First-principles data

| Compound | Space group | Case | Method | Remark | Result |
|---|---|---|---|---|---|
| tetragonal KNa2CuO2 | I4mm, no. 107 | - | r²SCAN | without LO-TO splitting | highest-frequency Γ mode without LO–TO splitting 628 cm^-1 |
| rhombohedral CdHfF6 | R-3, no. 148 | - | r²SCAN, of the electrons alone, at long wavelengths | - | refractive index n 1.457; birefringence 0.011 |
| orthorhombic potassium pentasulfide (K2S5) | P212121, no. 19 | - | HSE | - | calculated direct band gap 2.74 eV |
| rhombohedral La4Hf3O12 | R-3, no. 148 | - | r²SCAN | - | average volume per atom 13.7 A^3/atom |
| half-Heusler LuNiBi | F-43m, no. 216 | - | r²SCAN+rVV10 | - | average volume per atom 21.1 A^3/atom |
| orthorhombic Li5S2Cl | Imm2, no. 44 | - | r²SCAN | - | ΔEf -1.61 eV/atom |
| cubic potassium hexabromostannate | Fm-3m, no. 225 | - | r²SCAN | - | average volume per atom 33.5 A^3/atom |
| Ge2ICl3 | Pm | - | an independent-particle absorption spectrum (r²SCAN+rVV10, shifted to HSE06's gap) | - | birefringence (λ = 589 nm) 0.358; n at 589 nm 2.36; calculated absorption onset offset E_onset − Eg 0.05 eV |
| tetragonal ZrCuSi | I4/mmm, no. 139 | - | phonons alone in PBEsol, at 300 K | - | electron mean free path at room temperature 13.3 nm |
| rhombohedral Zn2TeSe | R3m, no. 160 | - | r²SCAN+rVV10 | - | average volume per atom 25.2 A^3/atom |
| hexagonal CuMo3Te3 | P63/m, no. 176 | - | r²SCAN+rVV10 | - | net magnetization 0.00 μ_B/atom |
| cubic Li2AuBi | F-43m, no. 216 | - | r²SCAN with spin-orbit coupling | - | E_inv (r2SCAN, negative for inverted bands) -2.52 eV |
| orthorhombic HgZn3 | Pnma, no. 62 | - | r²SCAN | - | ΔEf 0.08 eV/atom |
| orthorhombic KBi2O2Cl3 | Cmcm, no. 63 | - | r²SCAN | - | ΔEf -1.58 eV/atom |
| trigonal LiBaAgS2 | P3m1, no. 156 | - | DD-RSH-CAM with spin-orbit coupling | - | calculated VBM–CBM gap 3.41 eV |
| NaCuTe | P4/nmm | temperature: 600, doping: 20 | scattering in proportion to the density of states in r²SCAN with spin-orbit coupling | - | Seebeck coefficient at 600 K and an electron concentration of 10²⁰ cm⁻³ with a scattering rate proportional to the density of states 28 uV/K; Seebeck coefficient at 600 K and a hole concentration of 10²⁰ cm⁻³ (scattering rate proportional to the DOS) 88 uV/K |